ZrCo6Ge6 in Immm, As substituting for Ge (site 3 of 3), 1 in 12; r²SCAN+SOC; D(E) averaged from about 0.4 eV below to about 0.4 eV above E_F 0.581 states/eV per atom
Co2Ni3Pt5 in C2/m, No. 12; r²SCAN; E_form -0.15 eV/atom